crystal, symmetry, case, theory, remark, result
PdNiSi, "P3m1, trigonal", -, SevenNet-0 (machine-learned potential), -, elastic constant C44 29.58 GPa; isotropic Poisson ratio (VRH) 0.433; polycrystalline longitudinal elastic wave velocity v_l 4.461 km s⁻¹; isotropic aggregate V_S 1.531 km s⁻¹; θ_D^el 218.4 K
Ti₂AgIn, "P4mm, tetragonal", "neutral In on the Ti site (next to 2 Ag, 4 In and 8 Ti), 32-atom supercell, elemental reference states", PET-MAD-S 1.6 (machine-learned potential), -, defect formation energy 0.45 eV
WS₂, -, 2D form, Stillinger-Weber (force field), -, highest zone-center phonon frequency of the computed cell 486.4 cm^-1
TaW2Si6, Fmmm, "(001) surface, 6.9 Å film", PBE, -, average DOS within approximately ±0.2 eV of the Fermi level 0.552 states/eV per atom
MgZn4SeTe4, Imm2, "(100) surface, 8.7 Å film", PBE, -, EA 3.72 eV
α-Ga2O3, R-3c, "(0001) surface, 9.0 Å film", revPBE, doubtful: it includes the strain energy of another functional's geometry, surface energy 1.14 J/m²
KH2P, P21/m, -, PBEsol, -, electron effective mass m* 0.36 m_0
L10 FePd, P4/mmm, "(110) surface, 7.7 Å film", MEAM (force field), -, surface energy 2.06 J/m²